DFT results

CrSb<sub>3</sub>S<sub>8</sub> (R-3m), nanosheet, 1-layer
functional: r2SCAN+rVV10
avg. NN distance r<sub>NN</sub>: 2.477 Å
z<sub>max</sub> − z<sub>min</sub> of the atomic positions: 3.118 Å
a-axis length: 7.230 Å